DFT results

Crystal  Space group  Functional  Result
Ag2Hg2InAsSe6(111)  Cm, no. 8  r²SCAN+rVV10  γ_surf 0.34 J/m^2
Li2Ba4SrGa2P4H2S2  Imm2, no. 44  r²SCAN  shear modulus 21 GPa; Young's modulus 55 GPa